Compound & System & Method & Remark & Result \\
\hline
SiHF_ads on molybdenum (321) & - & rev-vdW-DF2 & - & d(Si_ads–Mo_surf), shortest 2.53 Å; d(H_ads–Mo_surf), shortest 1.84 Å; F–Si bond length in the adsorbate 1.64 Å; Si–H bond length in the adsorbate 1.73 Å \\
bare monoclinic ZrO2(-111) & ordered monolayer of the carboxylic acid C19H38O2 (R-COOH → RCOO* + H*, R = octadecyl, H* on a surface anion) & r2SCAN+rVV10 on rev-vdW-DF2 geometries & not checked against measurements; a small difference, which magnifies errors & reaction energy ΔE$_r$ per molecule inserted into the monolayer (from 2.25 to 4.51 molecules/nm², negative if downhill) -3.2 eV \\